Simulation summary

ZrNi3Zn2 intermetallic (P-3m1, trigonal), (10-10) face, slab thickness = 7.2 Å by r2SCAN meta-GGA → mean distance to the nearest neighbour 2.414 Å, distance between the film's outermost nuclei 6.407 Å, shortest distance between two atoms 2.362 Å
iron silicide FeSi (Pm-3m, cubic), Pb_Si, site fraction 1/16 by PET-MAD-S 1.6 (machine-learned potential) → substitution energy 5.21 eV
Mg3Zr4 (I4/mmm) by r2SCAN meta-GGA → energy of formation -0.02 eV/atom
magnesium yttrium palladium phosphide MgYPd5P2 (P4/mmm, tetragonal) by GGA-PBEsol → elastic constant C33 221.2 GPa, elastic constant C44 73.63 GPa, Poisson's ratio (Hill average) 0.326, longitudinal speed of sound in a polycrystal 5.247 km/s, transverse speed of sound in a polycrystal 2.664 km/s, elastic Debye temperature 356.8 K
laurionite-type BaHIO, Ca_Ba, site fraction 1/8 by r2SCAN meta-GGA → substitution energy 0.43 eV
SrPdMnGe2 (I-4m2), neutral Mn-on-Pd antisite, 25-atom cell by PBEsol+DMFT → largest lasting moment of a d shell in the paramagnet 3.414 μB, largest instantaneous moment of a d shell 3.587 μB
(11-20)-oriented C2N2Nb3Ta surface (P-6m2, hexagonal), slab thickness = 6.0 Å by r²SCAN+SOC → work function 4.02 eV
ordered Hg0.5Zn0.5S (I-42d, tetragonal) by GGA-PBEsol → theoretical band gap 0.56 eV
Al3Cu3NbNi3Ti2 (Imm2, orthorhombic) by vdW-DF-cx → energy of formation -0.44 eV/atom
yttrium palladium germanide Y2PdGe2 (P4/mbm, tetragonal), (100) face, slab thickness = 13.5 Å by optB88-vdW → theoretical band gap 0.00 eV
Mg4Pd5Au intermetallic (P4/mmm, tetragonal) by HISS → density of states within about 0.2 eV of the Fermi level 0.217 states/eV per atom
Ga2Te5 (I4/m), (101) surface, 20.6 Å film by N12-SX (remark: doubtful: it includes the strain energy of another functional's geometry) → surface energy 0.23 J/m2
SrCuGa6 intermetallic (P4/mmm, tetragonal) by SevenNet-l3i5 (machine-learned potential) → volume 19.7 Å³/atom
magnesium cobalt nickel nitride MgCoNi2N (P2/m, monoclinic), O_N, site fraction 1/6 by r2SCAN meta-GGA → density of states within about 0.4 eV of the Fermi level 0.424 states/eV per atom, spin polarisation near the Fermi level -43.96 %, net spin moment of the cell 11.01 μB, largest spin moment on one atom 1.470 μB
SrPtPd2As (C2/m), Ba substituting for Sr, 1 in 6 by r²SCAN+SOC (remark: doubtful: it includes the strain energy of another functional's geometry) → substitution energy 0.23 eV
CMo6N3Ti2 (C2, monoclinic), O_N (next to 6 Mo), site fraction 1/9 by r2SCAN meta-GGA → lattice constant a 6.011 Å, lattice constant b 7.939 Å, lattice constant c 6.040 Å, mean distance from the doped site to its 6 nearest neighbours 2.179 Å, change in volume per atom 0.140 %